Calculated properties

crystal, space group, system, functional, remark, surface formation energy [J/m2], experiment
HfZr₂CN₂, P-3m1, "(10-10) surface plane, film thickness 5.6 Å", PET-OMat-S (machine-learned potential), -, 2.53, -
MgZn₂Se₃, Imm2, "(010) surface plane, film thickness 6.1 Å", r²SCAN, -, 0.45, -
AlBNAs, R3m, "(11-20) surface plane, film thickness 6.5 Å", PET-OMAD-S (machine-learned potential), -, 1.19, -
ordered Ge₀.₅SiSn₀.₅C, P3m1, "(11-20) surface plane, film thickness 5.3 Å", GGA-PBE, -, 0.91, -
PtNiGe₂, P2₁/m, "(010) surface plane, film thickness 3.6 Å", GGA-PBE, doubtful: it includes the strain energy of another functional's geometry, 0.86, -
ordered Al₀.₅Ga₀.₅As, P-4m2, "(100) surface plane, film thickness 18.3 Å", GGA-PBE, -, 0.64, -
B1 PbS, -, "(110) surface plane, film thickness 10.4 Å", GGA-PBEsol, -, 0.55, -
strontianite (SrCO₃), -, "(001) surface plane, film thickness 17.0 Å", PBE+D3, doubtful: it includes the strain energy of another functional's geometry, 0.86, -
NbW, Cmmm, "(010) surface plane, film thickness 4.5 Å", r²SCAN, doubtful: it includes the strain energy of another functional's geometry, 2.75, -
ordered Hf₀.₄Zr₀.₆N, Immm, "(010) surface plane, film thickness 6.8 Å", PET-OMat-S (machine-learned potential), -, 1.14, -
TiN, -, "(110) surface plane, film thickness 8.9 Å", GGA-PBEsol, -, 2.95, -
TiPdSi₂, P2₁/m, "(010) surface plane, film thickness 3.5 Å", GGA-PBE, doubtful: it includes the strain energy of another functional's geometry, 1.31, -
Sc₂O₃, R-3c, "(10-11) surface plane, film thickness 8.8 Å", rigid-ion Morse (force field), -, 2.12, -
NaCl-type MgTe, -, "(001) surface plane, film thickness 17.9 Å", r²SCAN, -, 0.28, -
Zr₂Si, I4/mcm, "(101) surface plane, film thickness 8.2 Å", AM05, doubtful: it includes the strain energy of another functional's geometry, 2.28, -
GeSc₂Te₄, I-4m2, "(100) surface plane, film thickness 14.6 Å", GGA-PBEsol, -, 0.34, -
AlIr, R-3m, "(11-20) surface, 7.0 Å film", PET-MAD-S 1.6 (machine-learned potential), -, 2.32, -
ordered In₀.₅Ga₀.₅P₀.₅As₀.₅, Pm, "(010) surface plane, film thickness 10.2 Å", GGA-PBE, doubtful: it includes the strain energy of another functional's geometry, 0.57, -
AgCuNiSn, F-43m, "(110) surface plane, film thickness 8.9 Å", GGA-PBEsol, doubtful: it includes the strain energy of another functional's geometry, 1.04, -
ordered In₀.₅Ga₀.₅Sb, P3m1, "(11-20) surface plane, film thickness 8.9 Å", GGA-PBEsol, -, 0.39, -
CoNiB2, P21/m, "(001) surface, 5.3 Å film", SevenNet-l3i5 (machine-learned potential), -, 2.09, -
ZnPb, Pm-3m, "(110) surface plane, film thickness 7.8 Å", GGA-PBE, -, 0.31, -
hcp Ag, -, "(0001) surface plane, film thickness 21.1 Å", PBE+D3(BJ), doubtful: it includes the strain energy of another functional's geometry, 1.38, Ag (Fm-3m): mean surface energy 1.14 J/m²
CrTaO₄, Cmmm, "(010) surface plane, film thickness 13.1 Å", GGA-PBEsol, -, 0.68, -